First-principles data

| crystal | space group | system | method | remark | result |
|---|---|---|---|---|---|
| Ta2CuS4 | P3m1 | - | rev-vdW-DF2 | - | electronic density of states near the Fermi level (within about 0.4 eV) 0.409 states/eV per atom |
| Ga2CuPtSr | P4/nmm, No. 129 | - | r²SCAN | - | electronic density of states near the Fermi level (within about 0.4 eV) 0.431 states/eV per atom |
| Rb4KF5 | I4/m | (100) surface, 8.8 Å film | HISS | - | calculated electronic band gap 7.22 eV |
| MnFe2GeN(100) surface | I4/mcm, No. 140 | 5.1 Å thin film | HSE06 | not the ground state | electronic density of states near the Fermi level (within about 0.2 eV) 0.266 states/eV per atom; spin polarisation near the Fermi level 35.85 %; maximum spin magnetic moment on a single atom 3.255 μB |